crystal & space group & system & method & enthalpy of solution of Ba [eV] & solution energy of Ba referenced to its chemical potential at saturation [eV] & V(cell with one Ba solute) − V(pristine cell) [Å3] \\
\hline
Co3Pd & P63/mmc & dilute Ba solute & DFT-r2SCAN & 4.61 & 6.60 & 20.3 \\
Ta$_{4}$Nb$_{2}$C$_{5}$ & C2/m, monoclinic & dilute Ba impurity & DFT-r2SCAN & 6.05 & 6.05 & 13.7 \\